First-principles data

In3AsSb2 (Cc, No. 9) (ordered P1 structure with 56% unlike-atom pairs) was studied in GGA-PBE, where its E_f equals -0.15 eV atom⁻¹.